Computed values

formula & space group & theory & result & expt. \\
\hline
Zr6MoAu & I4/mmm & r²SCAN & spectral width of the indefinite-permittivity range 0.00 eV; mean ε2 over 800–2500 nm (interband only, no Drude term) 50 & - \\
germanium-III & - & r²SCAN & modulus of rigidity (G) 54.7 GPa; Young's modulus (Y) 127 GPa; Poisson ratio 0.16; density ρ 5.77 g cm⁻³; bulk modulus (K) 61.3 GPa; elastic anisotropy index Aᵁ 0.30 & density = 5880 kg/m³ (γ, tP12, metastable, decompressed from high pressure), bulk modulus = 76 GPa (Ge-III, st12, pressure derivative fixed at 5, compression); Ge (Fd-3m): shear modulus = 54.8 GPa, Young's modulus = 131.6 GPa (isotropic aggregate from single-crystal data), Poisson's ratio = 0.28 \\
hexagonal BaTiS3 & P63/mmc & r²SCAN & partial DOS of Ba 5d states at E_F per eV and Ba atom 0.004; partial DOS of Ti 3d states at E_F per eV and Ti atom 0.059; partial DOS of S 3p states at E_F per eV and S atom 0.061 & - \\
C6H14N8O2 & C2/c & HSE06 & theoretical band gap 6.51 eV & - \\
FrZnAmTe3 & Cmcm & r²SCAN+rVV10 & mean Bader atomic volume of francium 44.0 Å3; mean Bader atomic volume of zinc 16.7 Å3; mean Bader atomic volume of americium 22.6 Å3; mean Bader atomic volume of tellurium 47.1 Å3 & - \\
Dy2Pd2Pb & P4/mbm & r²SCAN & Re(ε) at 633 nm 0.22; imaginary part of the dielectric function at 633 nm 18 & - \\
FeTeSe & Pmn21 & r²SCAN & partial DOS of Fe 3d states at E_F per eV and Fe atom 0.51; partial DOS of Te 5s states at E_F per eV and Te atom 0.007; partial DOS of Te 5p states at E_F per eV and Te atom 0.23; partial DOS of Se 4p states at E_F per eV and Se atom 0.14 & - \\
Hf2Ni2Ir2ZnAl & P-4m2 & r²SCAN & modulus of rigidity (G) 40.2 GPa; Young's modulus (Y) 113 GPa; Poisson ratio 0.40; density ρ 13.4 g cm⁻³; bulk modulus (K) 198 GPa; elastic anisotropy index Aᵁ 7.2 & - \\
KNa2PO3S & Cm & r²SCAN shifted to the HSE06 gap & refractive index n (λ → ∞) 1.66; ε_inf 2.77; n at 589 nm 1.69; zero-frequency electronic birefringence Δn(0) 0.098; refractive-index anisotropy at 589 nm 0.107; Abbe no. 42 & - \\
CaFe2AmO6 & P21 & r²SCAN+U shifted to the HSE06 gap & refractive index n (λ → ∞) 2.35; ε_inf 5.51; n at 589 nm 2.61; zero-frequency electronic birefringence Δn(0) 0.109; refractive-index anisotropy at 589 nm 0.152; absorption threshold for vertical transitions at α = 1 μm⁻¹ 2.25 eV & - \\
Rh2Zn2Si & P4/mbm & r²SCAN & mean ε2 over 800–2500 nm (interband only, no Drude term) 9.8 & - \\
Mg3GeN & Pm-3m & r²SCAN & ω_p 4.20 eV; rms electron group velocity at E_F 4.05 ×10⁵ m/s; ρ_0λ product 13.3 ×10⁻¹⁶ Ω m²; spin polarization of the current -12 % & - \\
SrRhGa & Pnma & r²SCAN & optical reflectivity R at 450 nm 48 %; optical reflectivity R at 550 nm 53 %; optical reflectivity R at 633 nm 56 %; optical reflectivity R at 650 nm 56 % & - \\
KCd2MnBr8 & P-1 & r²SCAN+U+rVV10 & magnetisation μ_0M 0.13 T & - \\
Pt8As & I4/mmm & r²SCAN & ω_p 4.91 eV; rms electron group velocity at E_F 3.65 ×10⁵ m/s; ρ_0λ product 8.26 ×10⁻¹⁶ Ω m²; ħω_p,min 4.74 eV; maximum plasma energy ħω_p 5.24 eV; resistivity–mean free path product along the best axis 7.44 ×10⁻¹⁶ Ω m² & - \\
Ni2CuZn & Cm & r²SCAN & ω_p 5.25 eV; rms electron group velocity at E_F 4.38 ×10⁵ m/s; ρ_0λ product 8.13 ×10⁻¹⁶ Ω m²; ħω_p,min 5.10 eV; maximum plasma energy ħω_p 5.52 eV; resistivity–mean free path product along the best axis 6.69 ×10⁻¹⁶ Ω m² & - \\
GeOSe & P21/c & r²SCAN+rVV10 shifted to the HSE06 gap & refractive index n (λ → ∞) 2.16; ε_inf 4.67; n at 589 nm 2.27; zero-frequency electronic birefringence Δn(0) 0.533; refractive-index anisotropy at 589 nm 0.640; Abbe no. 14 & - \\
RbLaSe2 & P63/mmc & r²SCAN+rVV10 & mean Bader atomic volume of rubidium 29.1 Å3; mean Bader atomic volume of lanthanum 22.5 Å3; mean Bader atomic volume of selenium 41.0 Å3 & - \\
MgSn(CO3)2 & R-3 & r²SCAN & mean Bader atomic volume of magnesium 4.7 Å3; mean Bader atomic volume of tin 19.4 Å3; mean Bader atomic volume of carbon 3.1 Å3; mean Bader atomic volume of oxygen 14.0 Å3 & - \\
FrK2TaPo4 & I-42m & HSE06 & theoretical minimum direct band gap 1.58 eV; theoretical E_g (with SOC) 1.15 eV; theoretical minimum vertical band gap in the presence of SOC 1.15 eV & - \\
RbCr2F7 & P2/m & r²SCAN+U & electron m* (∥ b) 0.63 m0; electron effective mass along [100] 14 m0 & - \\
RbYSe2 & P63/mmc & r²SCAN+rVV10 & Rb 4p electron count per atom (filled states) 6.0; Rb 4p-band center vs. VBM (occupied states) -10.47 eV; Y 4d electron count per atom (filled states) 1.7; Se 4p electron count per atom (filled states) 4.9; Se 4p-band center vs. VBM (occupied states) -1.47 eV & - \\
Mg4AgGa2 & Cmmm & r²SCAN & ε″ (interband, 0.5 eV) 77; ε″ (interband, 0.75 eV) 54; ε″ (interband, 1 eV) 30; ε″ (interband, 1.25 eV) 25; ε″ (interband, 1.5 eV) 23; ε″ (interband, 2 eV) 25 & - \\
MnVTe4 & P2/m & r²SCAN+rVV10 & logarithmic derivative of the magnetic moment with respect to volume 0.47; bulk modulus (K) 31.8 GPa & - \\
PrZr2F11 & Ibam & r²SCAN & B/G 1.86; longitudinal sound velocity v_L 6.10 km s⁻¹; sound velocity v_T (shear mode) 3.41 km s⁻¹; average acoustic velocity 3.80 km s⁻¹; Debye characteristic temperature 453 K; minimum phonon thermal conductivity 1.2 W m⁻¹ K⁻¹ & - \\
La3Ni2Rh2Ge4 & Immm & r²SCAN & Re(ε) at 633 nm -0.38; imaginary part of the dielectric function at 633 nm 13 & - \\
Ca5Pt2Au2 & Cmce & r²SCAN & ε″ (interband, 3 eV) 5.2; ε″ (interband, 5 eV) 4.9 & - \\
C12H12N4O7 & P21 & r²SCAN+rVV10 & m*_h,b 0.81 m0; m_h* (4° from a) 12 m0; hole effective mass m_h* at 4° from the (001) normal 48 m0 & - \\
TlCdZnCl5 & C2/c & r²SCAN+rVV10 & nearest-neighbour bond length d(Zn–Cl) 2.26 Å; nearest-neighbour bond length d(Cd–Cl) 2.50 Å; nearest-neighbour bond length d(Tl–Cl) 3.11 Å & - \\
Tutton salt Tl2Co(SeO4)2·6H2O & - & r²SCAN+U shifted to the HSE06 gap & absorption threshold for vertical transitions at α = 1 μm⁻¹ 5.26 eV; theoretical absorption onset relative to the band gap 0.53 eV; absorption threshold for vertical transitions at α = 10 μm⁻¹ 5.79 eV; α at 589 nm (direct transitions only) 0.00 per μm; η_max of an ideal 0.5 μm thick solar cell (direct transitions only) 0.0 % & - \\
BaYScO4 & Pnma & r²SCAN & m*_h,b 0.80 m0; m_h* along a 23 m0; effective mass of holes in the c direction 39 m0 & - \\
Sr2NiPt & Amm2 & r²SCAN & DOS at the Fermi level (SOC included) 0.47 per eV per atom & - \\